Relaxed structures from a DFT study of Pd at the Σ11 (113)[1-10] symmetric tilt grain boundary in fcc Rh

They can include metastable forms and reference structures, such as a clean host or a free molecule. Learned potentials proposed many of the starting structures, and made any amorphous part.

A slab (PdRh168), relaxed in r2SCAN with the first 21 atoms held:
169
Lattice="9.4061 4.4566 0 0 8.9132 0 0 0 39.15" pbc="T T F"
Rh 1.341 5.662 18.885
Rh 4.028 5.662 18.885
Rh 6.716 5.662 18.885
Rh 9.403 5.662 18.885
Rh 2.685 10.119 18.885
Rh 5.372 10.119 18.885
Rh 8.059 10.119 18.885
Rh 1.341 3.236 20.149
Rh 4.028 3.236 20.149
Rh 6.716 3.236 20.149
Rh 2.685 7.693 20.149
Rh 5.372 7.693 20.149
Rh 8.059 7.693 20.149
Rh 9.403 12.149 20.149
Rh 1.341 5.663 21.413
Rh 4.028 5.664 21.413
Rh 6.716 5.664 21.413
Rh 9.403 5.664 21.413
Rh 2.685 10.12 21.413
Rh 5.372 10.12 21.413
Rh 8.059 10.12 21.413
Pd 2.687 3.698 5.3
Rh 1.341 5.726 6.46
Rh 4.03 5.727 6.46
Rh 6.716 5.705 6.471
Rh 9.398 5.701 6.467
Rh 2.685 10.162 6.461
Rh 5.379 10.158 6.467
Rh 8.061 10.162 6.471
Rh 6.733 3.262 7.442
Rh 0.001 7.716 7.437
Rh 2.686 7.734 7.439
Rh 5.373 7.715 7.437
Rh 8.046 7.719 7.443
Rh 1.307 3.251 7.474
Rh 4.067 3.251 7.474
Rh 1.339 0.797 8.648
Rh 2.686 5.256 8.647
Rh 5.377 5.259 8.646
Rh 8.059 5.262 8.646
Rh 4.032 9.71 8.648
Rh 6.718 9.718 8.646
Rh 9.4 9.716 8.646
Rh 0.001 2.848 9.769
Rh 2.686 2.84 9.787
Rh 5.37 2.848 9.77
Rh 1.343 7.302 9.772
Rh 4.028 7.302 9.773
Rh 6.716 7.302 9.778
Rh 8.061 11.759 9.779
Rh 1.344 4.874 10.911
Rh 4.028 4.874 10.911
Rh 6.715 4.871 10.917
Rh 9.401 4.874 10.912
Rh 2.686 9.328 10.915
Rh 5.377 9.331 10.912
Rh 8.063 9.328 10.917
Rh 1.337 2.441 12.055
Rh 4.033 2.441 12.055
Rh 2.685 6.897 12.053
Rh 5.371 6.898 12.052
Rh 8.052 6.895 12.062
Rh 6.723 11.352 12.062
Rh 9.405 11.354 12.052
Rh 2.684 4.465 13.216
Rh 5.372 4.464 13.217
Rh 8.06 4.464 13.216
Rh 1.341 8.921 13.217
Rh 4.028 8.921 13.217
Rh 6.715 8.921 13.216
Rh 9.402 8.921 13.217
Rh 2.684 2.031 14.35
Rh 1.341 6.488 14.352
Rh 4.027 6.488 14.352
Rh 6.713 6.487 14.356
Rh 9.403 6.488 14.352
Rh 5.371 10.944 14.352
Rh 8.061 10.943 14.356
Rh 1.341 4.052 15.503
Rh 4.028 4.052 15.504
Rh 6.716 4.051 15.507
Rh 2.684 8.509 15.505
Rh 5.371 8.51 15.505
Rh 8.059 8.507 15.507
Rh 9.404 12.966 15.505
Rh 1.341 1.627 16.642
Rh 2.684 6.083 16.642
Rh 5.373 6.083 16.64
Rh 8.059 6.082 16.643
Rh 4.028 10.54 16.642
Rh 6.715 10.539 16.643
Rh 9.401 10.54 16.641
Rh 2.684 3.645 17.822
Rh 5.371 3.645 17.822
Rh 1.34 8.101 17.822
Rh 4.028 8.101 17.822
Rh 6.715 8.101 17.822
Rh 9.403 8.102 17.822
Rh 8.059 12.558 17.822
Rh 2.683 3.645 22.473
Rh 5.371 3.645 22.473
Rh 1.339 8.102 22.473
Rh 4.027 8.102 22.473
Rh 6.714 8.102 22.473
Rh 9.402 8.102 22.473
Rh 8.058 12.559 22.473
Rh 1.34 1.626 23.655
Rh 2.683 6.083 23.655
Rh 5.371 6.083 23.655
Rh 8.058 6.083 23.655
Rh 4.027 10.539 23.655
Rh 6.715 10.54 23.655
Rh 9.402 10.539 23.655
Rh 1.339 4.053 24.797
Rh 4.027 4.053 24.797
Rh 6.714 4.053 24.797
Rh 2.683 8.509 24.797
Rh 5.371 8.509 24.797
Rh 8.058 8.509 24.797
Rh 9.402 12.966 24.797
Rh 2.683 2.029 25.935
Rh 1.339 6.485 25.935
Rh 4.026 6.485 25.935
Rh 6.714 6.485 25.935
Rh 9.401 6.485 25.936
Rh 5.37 10.942 25.936
Rh 8.057 10.942 25.935
Rh 2.683 4.461 27.097
Rh 5.37 4.461 27.096
Rh 8.058 4.461 27.096
Rh 1.339 8.918 27.096
Rh 4.026 8.918 27.096
Rh 6.714 8.918 27.096
Rh 9.401 8.918 27.096
Rh 1.34 2.436 28.241
Rh 4.027 2.436 28.241
Rh 2.684 6.893 28.241
Rh 5.371 6.893 28.241
Rh 8.059 6.893 28.241
Rh 6.715 11.35 28.241
Rh 9.402 11.35 28.241
Rh 1.34 4.865 29.371
Rh 4.027 4.865 29.371
Rh 6.715 4.865 29.371
Rh 9.402 4.865 29.371
Rh 2.683 9.321 29.371
Rh 5.371 9.321 29.371
Rh 8.058 9.321 29.371
Rh 2.683 2.82 30.505
Rh 5.371 2.82 30.505
Rh 1.34 7.277 30.505
Rh 4.027 7.277 30.505
Rh 6.714 7.277 30.505
Rh 9.402 7.277 30.505
Rh 8.058 11.733 30.505
Rh 1.341 0.827 31.709
Rh 2.684 5.284 31.709
Rh 5.372 5.284 31.709
Rh 8.059 5.284 31.709
Rh 4.028 9.74 31.709
Rh 6.715 9.74 31.709
Rh 9.403 9.74 31.709
Rh 1.339 3.273 32.673
Rh 4.026 3.273 32.673
Rh 6.714 3.273 32.673
Rh 2.683 7.73 32.673
Rh 5.37 7.73 32.673
Rh 8.057 7.73 32.673
Rh 9.401 12.187 32.673

A slab (PdRh167), relaxed in r2SCAN with the first 21 atoms held:
168
Lattice="9.4061 4.4566 0 0 8.9132 0 0 0 39.15" pbc="T T F"
Rh 1.341 5.662 18.885
Rh 4.028 5.662 18.885
Rh 6.716 5.662 18.885
Rh 9.403 5.662 18.885
Rh 2.685 10.119 18.885
Rh 5.372 10.119 18.885
Rh 8.059 10.119 18.885
Rh 1.341 3.236 20.149
Rh 4.028 3.236 20.149
Rh 6.716 3.236 20.149
Rh 2.685 7.693 20.149
Rh 5.372 7.693 20.149
Rh 8.059 7.693 20.149
Rh 9.403 12.149 20.149
Rh 1.341 5.663 21.413
Rh 4.028 5.664 21.413
Rh 6.716 5.664 21.413
Rh 9.403 5.664 21.413
Rh 2.685 10.12 21.413
Rh 5.372 10.12 21.413
Rh 8.059 10.12 21.413
Rh 1.34 5.701 6.478
Rh 4.027 5.701 6.478
Rh 6.714 5.701 6.478
Rh 9.402 5.701 6.478
Rh 2.683 10.158 6.478
Rh 5.371 10.157 6.478
Rh 8.058 10.157 6.478
Rh 1.341 3.256 7.442
Rh 4.029 3.256 7.441
Rh 6.716 3.256 7.442
Rh 2.685 7.712 7.442
Rh 5.372 7.712 7.442
Rh 8.06 7.712 7.441
Rh 9.403 12.169 7.442
Rh 1.34 0.791 8.648
Rh 2.684 5.248 8.648
Rh 5.372 5.248 8.648
Rh 8.059 5.248 8.648
Rh 4.028 9.704 8.648
Rh 6.715 9.704 8.648
Rh 9.403 9.704 8.648
Rh 2.684 2.836 9.777
Rh 5.371 2.836 9.777
Rh 1.34 7.292 9.777
Rh 4.027 7.292 9.777
Rh 6.715 7.292 9.777
Rh 9.402 7.292 9.777
Rh 8.059 11.749 9.777
Rh 1.341 4.865 10.913
Rh 4.028 4.864 10.913
Rh 6.716 4.865 10.913
Rh 9.403 4.864 10.913
Rh 2.685 9.321 10.913
Rh 5.372 9.321 10.913
Rh 8.059 9.321 10.913
Rh 1.34 2.433 12.053
Rh 4.027 2.433 12.053
Rh 2.683 6.89 12.053
Rh 5.371 6.89 12.053
Rh 8.058 6.89 12.053
Rh 6.715 11.347 12.053
Rh 9.402 11.346 12.053
Rh 2.683 4.458 13.217
Rh 5.371 4.458 13.217
Rh 8.058 4.458 13.217
Rh 1.339 8.915 13.217
Rh 4.027 8.915 13.217
Rh 6.714 8.915 13.217
Rh 9.402 8.915 13.217
Rh 2.683 2.026 14.352
Rh 1.339 6.483 14.352
Rh 4.027 6.483 14.352
Rh 6.714 6.483 14.352
Rh 9.402 6.483 14.352
Rh 5.37 10.939 14.352
Rh 8.058 10.939 14.352
Rh 1.34 4.048 15.505
Rh 4.027 4.048 15.504
Rh 6.715 4.048 15.504
Rh 2.684 8.505 15.505
Rh 5.371 8.505 15.504
Rh 8.059 8.505 15.504
Rh 9.402 12.961 15.505
Rh 1.34 1.623 16.642
Rh 2.684 6.08 16.642
Rh 5.371 6.08 16.642
Rh 8.059 6.08 16.642
Rh 4.027 10.537 16.642
Rh 6.715 10.537 16.642
Rh 9.402 10.537 16.642
Rh 2.684 3.643 17.822
Rh 5.371 3.644 17.822
Rh 1.34 8.1 17.822
Rh 4.028 8.1 17.822
Rh 6.715 8.1 17.822
Rh 9.402 8.1 17.822
Rh 8.059 12.557 17.822
Rh 2.683 3.645 22.473
Rh 5.371 3.646 22.474
Rh 1.34 8.102 22.472
Rh 4.028 8.102 22.473
Rh 6.714 8.102 22.475
Rh 9.402 8.102 22.473
Rh 8.057 12.558 22.473
Rh 1.34 1.626 23.655
Rh 2.684 6.082 23.654
Rh 5.372 6.082 23.655
Rh 8.059 6.083 23.655
Rh 4.027 10.54 23.655
Rh 6.714 10.539 23.655
Rh 9.402 10.539 23.654
Rh 1.34 4.052 24.797
Rh 4.028 4.052 24.797
Rh 6.718 4.053 24.802
Rh 2.683 8.508 24.796
Rh 5.368 8.51 24.802
Rh 8.058 8.508 24.797
Rh 9.403 12.965 24.796
Rh 2.683 2.027 25.935
Rh 1.339 6.484 25.935
Rh 4.026 6.483 25.933
Rh 6.714 6.486 25.935
Rh 9.402 6.484 25.935
Rh 5.371 10.942 25.935
Rh 8.059 10.94 25.933
Rh 2.682 4.459 27.095
Rh 5.368 4.461 27.095
Rh 8.056 4.46 27.094
Rh 1.339 8.917 27.096
Rh 4.029 8.917 27.094
Rh 6.716 8.918 27.095
Rh 9.403 8.915 27.095
Rh 4.027 2.435 28.241
Rh 2.683 6.892 28.239
Rh 5.37 6.889 28.241
Rh 8.06 6.891 28.241
Rh 6.716 11.345 28.241
Rh 9.404 11.348 28.239
Rh 1.34 2.435 28.25
Rh 1.34 4.868 29.375
Rh 4.024 4.859 29.369
Rh 6.713 4.861 29.366
Rh 9.4 4.862 29.363
Rh 2.686 9.319 29.363
Rh 5.373 9.318 29.366
Rh 8.062 9.316 29.369
Rh 2.687 2.826 30.51
Rh 5.37 2.815 30.502
Rh 1.34 7.286 30.504
Rh 4.023 7.281 30.5
Rh 6.716 7.271 30.502
Rh 9.399 7.282 30.51
Rh 8.063 11.737 30.499
Rh 2.7 5.293 31.713
Rh 5.377 5.28 31.708
Rh 8.037 5.272 31.708
Rh 4.052 9.728 31.709
Rh 6.712 9.737 31.707
Rh 9.388 9.749 31.713
Pd 1.341 0.851 31.814
Rh 1.339 3.347 32.68
Rh 4.023 3.272 32.669
Rh 6.71 3.259 32.674
Rh 2.696 7.681 32.688
Rh 5.375 7.715 32.675
Rh 8.062 7.729 32.67
Rh 9.389 12.138 32.688
